First-principles data

## Ir(c-CCHCHCHCH)(C$_{2}$H$_{4}$)$_{2}$* → Ir(C$_{2}$H$_{4}$)$_{2}$* + c-CCHCHCHCH* on Ir(100)
RPBE//rev-vdW-DF2 results
remark: this method puts whole depositions too far uphill; an adsorbate's ring lies on the surface, and has nearly left its metal; a bond is so stretched that an adsorbate may be little more than its pieces
reaction energy for separately adsorbed reactants and products: -0.23 eV

## surface reaction Al(C$_{2}$H$_{5}$)$_{2}$* + Ti(CH$_{3}$)Cl$_{3}$* ⟶ Al(C$_{2}$H$_{5}$)$_{2}$Cl* + Ti(CH$_{3}$)Cl$_{2}$* on the Al-terminated Al$_{3}$Ti(110) slab
RPBE//rev-vdW-DF2 results
remark: this method puts whole depositions too far uphill
reaction energy for separately adsorbed reactants and products: 0.31 eV

## fluorinated monoclinic HfO2(-111), with 18.3 F per nm², ligand transfer F* + Al(CH3)3 → CH3* + AlF(CH3)2, which hands CH3 to a top Hf atom (originally bonded to 5 F and 3 O; already with 2 CH3 in place of as many F), 1.31 nm² cell
HSE06-D3(BJ)//r2SCAN+rVV10 results
remark: not checked against measurements; a surface atom is also pulled from its site; the starting surface has a lower form; the surface is metastable, as it has a lower form
reaction energy from the separated reactants to the separated products: 0.77 eV
reaction energy from the separated reactants to the adsorbed products, before desorption: -1.42 eV
energy to desorb the gaseous product: 2.19 eV

## reaction Al(CH3)* → Al* + CH3* on Al/Cu-terminated θ-CuAl2(101)
r2SCAN+rVV10//rev-vdW-DF2 results
remark: this method puts whole depositions too far uphill
reaction energy for separately adsorbed reactants and products: -0.01 eV

## glassy GeSe, reaction Ge-Ge + H2O → Ge-OH + H-Ge of one molecule with one Ge-Ge bond, for one 2.47 Å bond taken as typical, between an attacked Ge with 2 Se and 2 Ge nearest neighbours and a leaving Ge with 2 Se and 2 Ge at 91°, 102° and 151° to the bond
PBE0-D3(BJ) on r2SCAN+rVV10 geometries results
remark: the same calculation in r2SCAN+rVV10 missed its lab check on reaction energies; a learned potential made the glass
reaction energy relative to the gas-phase molecule and the pristine glass (negative = exothermic): 1.38 eV

## reaction Ti(N(CH3)2)* + H* → Ti* + HN(CH3)2* on Si/Ti-terminated Ti5Si3(0001)
optB88-vdW//rev-vdW-DF2 results
remark: this method puts whole depositions too far uphill; the program warned about an electronic state
reaction energy for separately adsorbed reactants and products: 1.52 eV

## Ge(110), with one H on each top Ge atom, etch step (*Ge)(*GeH)2GeH + H(g) → Ge-H-Ge, with the radical bridging the two atoms whose bond has parted (H• breaking the Ge-Ge chain bond), 1.36 nm² cell
rev-vdW-DF2//r2SCAN+rVV10 results
remark: not checked against measurements; the product isn't quite the equation's
energy of reaction from isolated reactants to product at the most favorable site sampled: -0.74 eV

## cleavage of the RhO–cod bond of adsorbed RhO(cod) on the (100) surface of Rh, cod: 1,5-cyclooctadiene
r2SCAN+rVV10//rev-vdW-DF2 results
remark: this method puts whole depositions too far uphill
reaction energy for separately adsorbed reactants and products: 0.34 eV

## the reaction Al(acac)I* → AlI* + acac* on Al-terminated Ni2Al3(10-11), acac: acetylacetonate
r2SCAN+rVV10//rev-vdW-DF2 results
remark: this method puts whole depositions too far uphill
reaction energy for separately adsorbed reactants and products: 0.23 eV

## the reaction N(CH3)2* → CH3NCH2* + H* on Co/Si-terminated CoSi2(110)
r2SCAN+rVV10//rev-vdW-DF2 results
remark: not checked against measurements
reaction energy for separately adsorbed reactants and products: 0.25 eV

## surface reaction Ta(NH)I$_{4}$(ads) + H(ads) → Ta(NH)I$_{3}$(ads) + HI(ads) on N-terminated ε-TaN(10$\bar{1}$1)
r2SCAN+rVV10//rev-vdW-DF2 results
remark: this method puts whole depositions too far uphill; a pose with a barely broken bond is lower
reaction energy for separately adsorbed reactants and products: 2.40 eV

## glassy In$_{2}$O$_{3}$, reaction In-O + H2 → In-H + H-O of one molecule with one In-O bond, at one representative 2.23 Å In–O bond, attacked In coordinated by 6 O, leaving O by 4 In at 101°, 103° and 114° to that bond
r2SCAN on r2SCAN+rVV10 geometries results
remark: the same calculation in r2SCAN+rVV10 missed its lab check on reaction energies; a learned potential made the glass; other bonds change too; the search is unsure in glasses with a metal; reducing the cations instead may be far more favourable
reaction energy relative to the gas-phase molecule and the pristine glass (negative = exothermic): 1.14 eV

## step NH$_{3}$* + I* -> NH$_{2}$* + HI* over Sc/Si-terminated ScSi(010), axes c < a < b
rev-vdW-DF2 results
remark: not checked against measurements
reaction energy for separately adsorbed reactants and products: 1.66 eV

## otherwise H-capped (2×2) InN(0001) bearing adatoms of nitrogen, reaction CH3* + H* → CH4(g) (recombinative desorption) at an adatom and the nearest rest atom (N-CH3 and In-H), cell cross-section 1.30 nm² parallel to the surface
r2SCAN+rVV10 results
remark: not checked against measurements
ΔE$_{rxn}$ (adsorbed products, before desorption): 1.25 eV

## SiH$_{2}$I$_{2}$* scission to SiH$_{2}$I* + I* on Si-terminated IrSi (011) (axis convention b < a < c) precovered by 8.9 Cl nm⁻², 1.57 nm² of surface per periodic cell
rev-vdW-DF2 results
remark: not checked against measurements; it may split as it lands
reaction energy for separately adsorbed reactants and products: -1.39 eV

## amorphous Zn2SiO4, reaction Si-O + HCl → Si-Cl + H-O of one molecule with one Si-O bond, at one 1.63 Å bond picked as typical, with the attacked Si bonded to 4 O, and the leaving O to 1 Si and 2 Zn at angles of 122° and 129° to the bond
r2SCAN+rVV10 results
remark: this method missed its lab check on reaction energies; a learned potential made the glass; other bonds change too; the search is unsure in glasses with a metal; the molecule falls apart with no barrier
reaction energy relative to the gas-phase molecule and the pristine glass (negative = exothermic): 1.50 eV